{"formula": "Mg4RuRhIrAu", "sg": "P2/m", "xc": "HSE06", "remark": "doubtful: it includes the strain energy of another functional's geometry", "formation energy referenced to the R-3m phases of Mg4Rh2IrAu and Mg4Ru2IrAu [meV per atom]": 0.717}